First-principles data

| compound | symmetry | method | volume in a learned potential, at its own relaxed structure [Å³ per atom] | formation energy in a learned potential, at its own relaxed structures [eV per atom] | energy above rivals in a learned potential, at its own relaxed structures [meV per atom] |
|---|---|---|---|---|---|
| Ba2C3 | Immm | the learned potential PET-MAD, at its own relaxed structure and not DFT's | 23.11 | -0.170 | -59 |